## NiSi [Pnma], Ni vacancy
r²SCAN results
remark: not checked against measurements; a lower path may exist
ΔVm (b axis): 2.3 Å^3
attempt frequency for hops along the b axis (Vineyard theory): 81 THz
magnitude of the imaginary frequency at the saddle point along b: 3.6 THz

## CaSi [Cmcm], Si vacancy
r²SCAN results
remark: not checked against measurements; a lower path may exist; uses lower magnetic states in which it wasn't relaxed
migration volume for diffusion along [100]: 20.2 Å^3
Vineyard attempt frequency along a: 52 THz
imaginary mode frequency at the transition state (absolute value), hop along a: 3.9 THz

## Al3V [I4/mmm], paired Al and V vacancies, D022 structure
r²SCAN results
remark: not checked against measurements; a lower path may exist; uses lower magnetic states in which it wasn't relaxed
saddle-point volume minus initial-state volume for a basal-plane jump: 3.4 Å^3
harmonic TST attempt frequency (Vineyard) for basal-plane hops: 84 THz
absolute value of the imaginary vibrational frequency at the transition state for diffusion within the basal plane: 3.2 THz

## AlHf [Cmcm], Hf_Al-V_Al pair
r²SCAN results
remark: not checked against measurements; uses lower magnetic states in which it wasn't relaxed
saddle-point volume minus initial-state volume for a jump along c: 2.7 Å^3
harmonic TST attempt frequency (Vineyard) for hops along c: 2.1 THz
absolute value of the imaginary vibrational frequency at the transition state for the jump along the c axis: 1.0 THz

## PdSi [Pnma], Si_Pd-V_Pd pair
r²SCAN results
remark: not checked against measurements; a lower path may exist
saddle-point volume minus initial-state volume for a jump along c: 5.4 Å^3
harmonic TST attempt frequency (Vineyard) for hops along c: 42 THz
absolute value of the imaginary vibrational frequency at the transition state for the jump along the c axis: 2.9 THz

## Al6Re [Cmcm], Re vacancy
r²SCAN results
remark: not checked against measurements; a lower path may exist; may not be converged with the cell's size
ΔVm (b axis): 1.6 Å^3
attempt frequency for hops along the b axis (Vineyard theory): 57 THz
magnitude of the imaginary frequency at the saddle point along b: 1.7 THz

## AlCu3 [Pmmn], Al vacancy, with the a axis shorter than b
r²SCAN results
remark: not checked against measurements; its lowest form is Cu vacancy plus Cu on Al's site
ΔVm (b axis): 2.8 Å^3
attempt frequency for hops along the b axis (Vineyard theory): 5.1 THz
magnitude of the imaginary frequency at the saddle point along b: 2.5 THz